Calculated properties

In3 Sn1 (P4/mmm), Ga-on-Sn substitution, 1 of 8 replaced by PBEsol -> mean dopant-site bond length (CN = 12) 3.263 Å, volumetric strain based on volume per atom -1.378 %
Ag1 Co3 (P-6m2), Mg-on-Ag substitution, 1 of 9 replaced by r2SCAN (remark: doubtful: the cells may differ in a second way, such as a distortion that only some of them made, so their differences needn't come from the stated change) -> mean dopant-site bond length (CN = 12) 2.692 Å
Ag8 In5 Ni1 (Amm2), Zn-on-In substitution (site 2 of 5), doped with 20% zinc by r2SCAN -> mean dopant-site bond length (CN = 12) 2.871 Å, volumetric strain based on volume per atom -3.165 %
F6 Pd1 Tl2 (Fm-3m), Sn-on-Tl substitution, 1 of 8 replaced by PBEsol (remark: doubtful: the result may have an error that comes from the set-up or the analysis) -> mean dopant-site bond length (CN = 12) 2.909 Å
RbK2TeH (P4/mmm), Se substituting for Te, 1 in 8 by r2SCAN -> mean dopant-site bond length (CN = 12) 3.776 Å
6H-BaFeO3 (P63/mmc), Sc substituting for Ba (site 2 of 2), 1 in 6 by PBEsol (remark: doubtful: the result may have an error that comes from the set-up or the analysis) -> mean dopant-site bond length (CN = 12) 2.692 Å
L12 VCo3, Mn-on-vanadium substitution, 1 of 8 replaced by r2SCAN (remark: doubtful: the cells may be in different spin or electronic states, so their differences needn't come from the stated change) -> mean dopant-site bond length (CN = 12) 2.522 Å
La4 Ru1 Sn1 (C2/c), Sr-on-La substitution (next to 8 La, 2 Ru and 2 Sn), 1 of 16 replaced by r2SCAN -> mean dopant-site bond length (CN = 12) 3.714 Å